| Crystal | Symmetry | Theory | Result |
|---|---|---|---|
| rhombohedral LaIrAs2 (lanthanum iridium arsenide) | R-3m | r2SCAN | volume 20.6 Å³ per atom |
| cubic intermetallic HfAuGa | F-43m | r2SCAN | gap slope with pressure 7.6 meV/GPa; calculated gap slope with log volume -1.04 eV; calculated least direct gap slope with log volume -0.65 eV; hydrostatic bulk modulus 137 GPa |